Simulation summary

[rMS-RPBEl] Nb2MoRu [Fm-3m], Fe atom occupying a Mo lattice site (FeMo), 1 in every 8 substituted (remark: doubtful: it includes the strain energy of another functional's geometry): energy of substitution = 0.33 eV
[SG4] W3CrB4 [Imm2], (100) surface plane, t_film = 7.7 Å: density of states within about 0.2 eV of the Fermi energy = 0.665 states/eV per atom
[HISS] SrCaNi4Sn2 [P-6m2], Sb atom occupying a Sn lattice site (SbSn), 1 in every 8 substituted: density of states within about 0.4 eV of the Fermi energy = 0.421 states/eV per atom
[GAM] Al5P2AsSb2 [R3m], (11-20) surface plane, t_film = 6.1 Å: theoretical smallest valence-to-conduction band gap at the same k-point = 0.293 eV
[DFT-PBEsol] FeSb2 [Pnnm], (010) surface, 16.1 Å film (remark: doubtful): work function = 4.68 eV
[DFT-r2SCAN] LaNiGe [P4/nmm], neutral native La interstitial (La(i)), 24-atom cell, μi = μi(pure element): defect formation energy = 2.41 eV
[DFT-HSE06] VCu3O6 [Cmc21]: average volume per atom = 13.0 Å³/atom
[SevenNet-0 (machine-learned potential)] double perovskite Sr2CeIrO6, neutral Sr on the Ir site (SrIr), 40-atom cell, μi = μi(pure element): defect formation energy = -2.88 eV
[TM] MgCo [Fd-3m], neutral vacancy on the Mg sublattice (VMg), 24-atom supercell: max. atomic spin moment ms = 1.692 Bohr magnetons
[DFT-PBEsol] Sc3Pd2In3 [P-62m], (10-10) surface plane, t_film = 6.4 Å: surface formation energy = 1.60 J m-2
[DFT-PBEsol] ScTl2BiS4 [P2/m], neutral S-on-Bi antisite, 32-atom cell, from the pure elements: defect formation energy = 2.53 eV
[rVV10] Zr2VS4Te2 [Cm], sheet, number of layers: 1: density of states within about 0.2 eV of the Fermi energy = 0.490 states/eV per atom, spin polarization around the Fermi energy = 77.69 %, max. atomic spin moment ms = 1.216 Bohr magnetons